Simulation summary

Compound, System, Method, Remark, Result
amorphous form of InGaZnO4, "O atom (bonded to 1 In, 1 Ga and 2 Zn; 3.94 Å from the defect) at an O vacancy holding one H (charge -1; as H on metal; the missing O was bonded to 1 In, 2 Ga and 1 Zn; nearest metals Ga at 2.0 Å, Zn at 2.0 Å, Ga at 2.2 Å, In at 2.4 Å and Zn at 3.3 Å)", LAK on r2SCAN geometries, "such values missed their lab check; a learned potential made the glass; it may ionize in a larger cell; metals trap two of the electrons, and in HSE06 such forms are almost never as stable as charge +1", ¹⁷O QCC (C_Q) -1.87 MHz
amorphous form of In2O3, "O atom (bonded to 4 In; 2.81 Å from the defect) at interstitial H (charge +1; as a hydroxyl; nearest metals In at 2.4 Å, In at 2.4 Å, In at 2.8 Å, In at 2.9 Å and In at 3.3 Å)", LAK on r2SCAN geometries, such values missed their lab check; a learned potential made the glass, ¹⁷O QCC (C_Q) 2.30 MHz
amorphous indium gallium zinc oxide with an atomic ratio of In:Ga:Zn = 4:2:3, "O atom (bonded to 2 In, 1 Ga and 1 Zn at 1.84 to 2.23 Å), defect-free, melt-quenched sample 6", r2SCAN with semicore states, such values missed their lab check; a learned potential made the glass, ¹⁷O QCC (C_Q) -3.31 MHz
amorphous indium gallium zinc oxide with an atomic ratio of In:Ga:Zn = 2:2:1, "O atom (bonded to 3 In and 1 Zn at 1.94 to 2.29 Å), defect-free, melt-quenched sample 1", LAK on r2SCAN geometries, such values missed their lab check; a learned potential made the glass, ¹⁷O QCC (C_Q) -2.41 MHz
amorphous indium gallium zinc oxide with an atomic ratio of In:Ga:Zn = 2:1:1, "O atom (of a hydroxyl; neighbours In at 2.13 Å (which has 6 O), In at 2.18 Å (6 O), In at 2.51 Å (5 O); H at 1.004 Å; 1.0 Å from the defect) at interstitial H (charge -1; as a hydroxyl; nearest metals In at 2.8 Å, In at 2.8 Å, In at 2.9 Å, In at 3.0 Å and In at 3.1 Å)", LAK on r2SCAN geometries, "such values missed their lab check; a learned potential made the glass; it may ionize in a larger cell; metals trap two of the electrons, and in HSE06 such forms are almost never as stable as charge +1; includes a lasting rearrangement of the glass", ¹⁷O QCC (C_Q) -4.40 MHz; EFG asymmetry parameter η 0.54
amorphous indium gallium zinc oxide with an atomic ratio of In:Ga:Zn = 1:2:1, "O atom (bonded to 2 Ga and 1 Zn; 2.94 Å from the defect) at an O vacancy (charge 0; the missing O was bonded to 3 Ga; nearest metals Ga at 1.5 Å, Ga at 1.7 Å, Ga at 2.6 Å, Ga at 3.4 Å and Zn at 3.4 Å)", r²SCAN, such values missed their lab check; a learned potential made the glass, ¹⁷O QCC (C_Q) 5.74 MHz; EFG asymmetry parameter η 0.30